First-principles data

When Si substituting for P in tetragonal GaB4P4Sb (space group I-4) (1 out of 16) is calculated with HSE06 (remark: doubtful: it includes the strain energy of another functional's geometry), the substitutional energy is 2.00 eV.
We ran PET-MAD-S 1.6 (machine-learned potential) on Zn substituting for Ag (next to 6 Ag and 6 Al) in rhombohedral NiAg2Al5 (space group R3m) (1 out of 8) and found that its substitutional energy is 0.02 eV.
When Bi substituting for Sb (next to 3 Cr and 3 Fe) in trigonal CrFe3Sb4 (space group P-3m1) (1 out of 16) is calculated with PET-OMat-S (machine-learned potential), the substitutional energy is 0.76 eV.
We ran SevenNet-l3i5 (machine-learned potential) on Hg substituting for Ga in tetragonal Hf2GaAs3 (space group P-4m2) (1 out of 8) and found that its substitutional energy is 1.27 eV.
We ran PBEsol on Sn substituting for In (next to 2 Ca, 8 In and 2 Rh) in orthorhombic CaRhIn4 (space group Pmma) (1 out of 16) (remark: doubtful) and found that its substitutional energy is -0.04 eV.
When Ge substituting for Si in orthorhombic Nb5Si2P (space group Fmmm) (1 out of 8) is calculated with r²SCAN+rVV10, the substitutional energy is 0.64 eV.
When Ta substituting for Mn in L12 MnPt3 (1 out of 8) is calculated with r2SCAN (remark: doubtful), the substitutional energy is -1.50 eV.
We ran PET-OMat-S (machine-learned potential) on Fe substituting for Zn (site 1 of 3) in Hg2Zn3Se5 (space group Cm) (1 in 9) and found that its substitutional energy is 1.43 eV.
When Ge substituting for As in Sc3AsS2 (space group C2/m) (1 in 5) is calculated with LDA (remark: doubtful: it includes the strain energy of another functional's geometry), the substitutional energy is 1.01 eV.
When Fe substituting for In (site 2 of 2) in trigonal Y9In3N2 (space group P-3m1) (1 out of 6) is calculated with HSE06, the substitutional energy is 1.94 eV.
We ran LDA on N substituting for O (next to 2 Bi and 1 In) in InBiO4 (space group Cmmm) (1 in 16) (remark: doubtful: it includes the strain energy of another functional's geometry) and found that its substitutional energy is 4.10 eV.
When S substituting for O (next to 1 Ca and 2 Sn) in monoclinic K2CaSnO4 (space group P2/m) (1 out of 16) is calculated with PBEsol, the substitutional energy is 2.47 eV.
We ran r2SCAN on Br substituting for Cl in tetragonal Ba3Tb2O5Cl2 (space group I4/mmm) (1 out of 4) (remark: doubtful) and found that its substitutional energy is 0.44 eV.
When Zn substituting for Ag (site 3 of 4) in trigonal Ag2Cu3In (space group P3m1) (1 out of 16) is calculated with r2SCAN (remark: doubtful: it relaxed to a cell whose proportions differ from the given one's by over 8%), the substitutional energy is -0.49 eV.
When Bi substituting for Se (site 1 of 3) in Cu3SbSe4 (space group Pmn21) (1 in 16) is calculated with PET-OMAD-S (machine-learned potential), the substitutional energy is 0.98 eV.
We ran r2SCAN on Au substituting for Ir in cubic Nb6IrNi (space group Pm-3) (1 out of 4) and found that its substitutional energy is 1.58 eV.
When Zr substituting for Ta in rhombohedral TaWMoP3 (space group R3) (1 out of 4) is calculated with LDA (remark: doubtful: it includes the strain energy of another functional's geometry), the substitutional energy is -0.56 eV.
When Ti substituting for vanadium in tetragonal VW2B2 (space group P4/mbm) (1 out of 6) is calculated with LDA (remark: doubtful: it includes the strain energy of another functional's geometry), the substitutional energy is -0.21 eV.
When Pd substituting for Co (site 3 of 3) in tetragonal Mn3Co4Pt (space group P-4m2) (1 out of 16) is calculated with PBEsol (remark: doubtful: two programs disagree under PBEsol), the substitutional energy is 0.19 eV.
We ran optB88-vdW on Ir substituting for Ti in 1T-titanium disulfide (1 out of 9) (remark: doubtful: it includes the strain energy of another functional's geometry) and found that its substitutional energy is 3.51 eV.
We ran PBEsol on Hf substituting for Y (18-fold site) in hexagonal YPd3AuB (space group P6/mmm) (1 out of 6) and found that its substitutional energy is 1.59 eV.
When Zn substituting for Hg in stannite Cu2HgGeTe4 (space group I-42m) (1 in 4) is calculated with PBEsol, the substitutional energy is -0.39 eV.
When Mg substituting for Cu in tetragonal LiLa2CuO2S2 (space group P-4m2) (1 out of 4) is calculated with SCAN (remark: doubtful: it includes the strain energy of another functional's geometry), the substitutional energy is 0.39 eV.
We ran r2SCAN on Si substituting for N (site 1 of 3) in trigonal InGa5N3As3 (space group P3m1) (1 out of 12) and found that its substitutional energy is 1.21 eV.